Calculated properties

- gaseous RuOF4, name: tetrafluorooxoruthenium: ωB97M-V without VV10//ωB97X-D3(BJ) dipole moment μ 2.31 D
- sulfur–hafnium neutral-atom pair in isolation, positive sign corresponds to δ+ on Hf, lowest electronic state obtained: scalar-relativistic r²SCAN dipole moment function μ(R) at R = 2 Å 3.72 D